Calculated properties

Calculations on TaAg3Pt (Cm) with r2SCAN (remark: doubtful: the cell and its end members may not have kept one structure) yield an excess enthalpy over a mechanical mixture of I4/m TaAg4 and I4/m TaPt4 of -148.0 meV/atom.